Calculated properties

According to DFT (r2SCAN), Sn2BiSbSe4S [Cm] has a volume of 28.9 Å^3/atom.

At the DFT-PBEsol level, NbW3Mo2 [Imma] shows a volume of 15.8 Å^3/atom.

According to DFT (r2SCAN), HfZr3NbN5 [I4mm] has a volume of 11.7 Å^3/atom.

According to DFT (r2SCAN), Fe2RhAu [I4/mmm] has a volume of 14.0 Å^3/atom.